Simulation summary

With LDA, we obtain for AgAuNi2Pd2Sn2 (P3m1) (1/1 superlattice) a mean atomic volume of 17.2 A^3/atom.
Calculations on a sheet of GaS (two layers, parallel, S over a hollow) with PBE+D3(BJ) yield an EA of 3.89 eV.
Calculations on a sheet of TiSe2 with MS2 yield a DOS near EF (about ±0.2 eV) of 0.255 states/eV per atom.
Calculations on InGaAl2P4 (Pm) (2/2 superlattice) with GFN1-xTB (tight binding) yield a mean atomic volume of 22.7 A^3/atom.